compound, space group, case, method, remark, result
α-quartz SiO2, -, "Zr_Si–O_i, spin-polarized, total moment 0 μB at charge state 0 and 1 μB at charge state -1", HSE06 hybrid DFT, "a lower electronic state was found; such barriers missed their lab check, and real ones can be far lower", "classical barrier to hole trapping by the defect in charge state -1, from configuration-coordinate curves 0.24 eV"
A-type La2O3, -, "N_O center, total magnetization (μB): 0 for q = +7, 1 for q = +6, metastable minimum for q = +6", HSE06 hybrid DFT, "it has rearranged away from the named sites; one charge is never the lowest (negative U); an unsure charge correction; the carrier changes its orbital on the way; from an extrapolated curve; such barriers missed their lab check, and real ones can be far lower", classical electron capture barrier at charge +7 from the configuration coordinate diagram 0.03 eV
wurtzite GaN, P63mc, "Sn_Ga–H_i, total magnetization (μB): 1 for q = +1, 0 for q = 0, metastable minimum for q = 0", DD-r²SCAN, "one charge is never the lowest (negative U); such barriers missed their lab check, and real ones can be far lower", "classical electron capture barrier at charge +1 from the configuration coordinate diagram 0.07 eV; electron capture barrier from Marcus theory (initial charge state +1) 0.07 eV; classical barrier to hole trapping by the defect in charge state 0, from configuration-coordinate curves 1.01 eV; hole capture barrier from Marcus theory (initial charge state 0) 0.71 eV"
monoclinic HfO2, -, "C_O–Sn_Hf, oxygen site having 4 hafnium neighbours, mean distance 2.20 Å, excess of spin-up over spin-down worth 1 μB at charge -1 and 0 μB at charge -2", DD-r²SCAN, "one charge is never the lowest (negative U); such barriers missed their lab check, and real ones can be far lower", classical electron capture barrier at charge -1 from the configuration coordinate diagram 1.01 eV; electron capture barrier from Marcus theory (initial charge state -1) 0.99 eV